Simulation summary

We ran r2SCAN meta-GGA on BaNb2O6 in C2/m and found that its average electron effective mass is 1.10 m_0.
When BaMgN12 in F222 is calculated with HISS, the average electron effective mass is 0.70 m_0.
When K2PtO2 in Cmc21 is calculated with DFT (PBEsol) (remark: doubtful), the average electron effective mass is 1.79 m_0.
We ran r2SCAN meta-GGA on Li2InBS4 in I-4 and found that its average electron effective mass is 0.44 m_0.
We ran DFT (PBEsol) on Cd2La2CuAgP4 in Cm (remark: doubtful: the gap is so narrow that the bands may be inverted) and found that its average electron effective mass is 0.28 m_0.
When CdHfN<sub>2</sub> in I-42d is calculated with DFT (PBEsol), the average electron effective mass is 0.46 m_0.
When CsRbK<sub>2</sub>BeAs<sub>2</sub> in R3m is calculated with LDA+SOC, the average electron effective mass is 0.25 m_0.
We ran r2SCAN meta-GGA on Zn3CdSSe2Te in P1 and found that its average electron effective mass is 0.13 m_0.
When KAgCaSeS in P-1 is calculated with r2SCAN+D3(BJ), the average electron effective mass is 0.60 m_0.
When Ba<sub>2</sub>GaTaO<sub>6</sub> in Fm-3m is calculated with DFT-LDA, the average electron effective mass is 1.05 m_0.
When Fr<sub>2</sub>Ga<sub>2</sub>P<sub>2</sub>O in C2/m is calculated with DFT (PBEsol), the average electron effective mass is 0.28 m_0.
We ran DFT (PBEsol) on Cs<sub>2</sub>LiIrO<sub>6</sub> in Fm-3m and found that its average electron effective mass is 0.84 m_0.